| compound | space group | system | theory | remark | result |
|---|---|---|---|---|---|
| hexagonal SiC | No. 186 | decohesion between adjacent (0001) planes, 6H, interlayer spacing 1.89 Å at the cut, complementary Si- and C-terminated faces | r2SCAN meta-GGA | may depend on the slab's thickness; on a k-mesh that may miss the band edges | calculated band gap (rigidly separated, far apart) 0.18 eV |
| [Ru(C3H2O4)2(H2O)2]²⁻ dianion in the aqueous phase | - | octahedral, singlet, ligand bound by 4 carboxyl O; ligand, in any protonation state: malonate | ωB97M-V/SMD//B3LYP-D4 with 12 explicit outer waters | - | total intrinsic atomic orbital charge on the outer waters -0.49 e |
| amorphous In-Ga-O with In:Ga = 1:2 | - | Ga atom (bonded to 4 O; 3.92 Å from the defect) at an O vacancy (charge +2; the missing O was bonded to 1 In and 2 Ga; nearest metals Ga at 2.0 Å, Ga at 2.1 Å, In at 2.2 Å, Ga at 3.3 Å and Ga at 3.5 Å) | r2SCAN meta-GGA | such values missed their lab check; a learned potential made the glass; the sign means little, as η is near 1 | quadrupole coupling C_Q of ⁷¹Ga -12.8 MHz; field-gradient asymmetry η 0.97 |
| m-HfO2 in P21/c co-substituted on the anion sublattice by N (1.56%) and H (1.56%) | - | variable-cell relaxation to zero stress, Hf32O62NH supercell | r2SCAN+rVV10 | - | monoclinic angle 99.4 degrees; volume per cation site 34.28 Å³ |
| ring-opening step cyclo[CCCHCHCHCH]* -> CCHCHCHCHC* on the Ir(100) surface | - | - | harmonic transition-state theory on rev-vdW-DF2 | this method missed its lab check on barriers | log10 of the forward rate constant in s⁻¹ (200 °C) -4.3; log10 of the forward rate constant in s⁻¹ (300 °C) -1.2; log10 of the forward rate constant in s⁻¹ (400 °C) 0.9; log10 of the backward rate constant in s⁻¹ (300 °C) 0.3 |
| m-ZrO2 | - | Nb_Zr-Cl_O, charge +1, spin 1/2, on the O site with 3 Zr at a mean 2.09 Å, about C1 symmetry, nucleus: Zr with 7 O at 2.04 to 2.26 Å, 3.35 Å from the atom with the most spin | PBEsol on HSE06 geometries | - | net spin on the atom (in its Voronoi cell) 0.016 electrons |
| formation of Mo(PF3)2* and NH3* from Mo(NH3)(PF3)2* on the Mo/N-terminated (001) facet of β-phase Mo2N | - | - | harmonic transition-state theory on RPBE//rev-vdW-DF2 | the program warned about an electronic state | log10 of the backward rate constant in s⁻¹ (300 °C, per site at unit coverages) 8.9 |
| interstitial F in a stack of amorphous Al2O3 between Ru(0001) electrodes | - | 3.5 Å inside the electrode from interface 2, 10.5×10¹³ per cm² | LAK | one site in one model; only its sign was checked against measurements | shift of the electron barrier (positive if the effective work function rises) -0.06 eV |